First-principles data

compound & space group & system & method & remark & surface binding energy per adsorbed F atom with respect to ½ F2 (negative if favourable, not ZPE-corrected) [eV] \\
\hline
orthorhombic TiSi2 & Fddd & unsupported (010) film with a thickness of 0.62 nm, made, a < b < c setting, 9 layers of atoms, top and bottom cleaved 0.72 Å beyond the next Ti layer to expose Si, top covered with an ordered array of 4.9 F adatoms per nm² & PBEsol on rescaled r²SCAN geometries & not checked against measurements & -4.23 \\
hexagonal Co & P6_3/mmc & unsupported (0001) film with a thickness of 1.19 nm, made, 6 atomic layers thick, top surface covered by an ordered fluorine overlayer at 9.6 atoms nm⁻² & RPBE on rescaled PBEsol geometries & not checked against measurements & -2.81 \\
tetragonal TaP & I4_1md & unsupported (001) film with a thickness of 1.14 nm, made, 8-atomic-layer slab, asymmetric termination, ordered F adsorption on the Ta-terminated top side at a coverage of 9 × 10¹⁴ atoms/cm² & r2SCAN & not checked against measurements; for the clean film: magnetic here, unlike the bulk, perhaps spuriously & -5.11 \\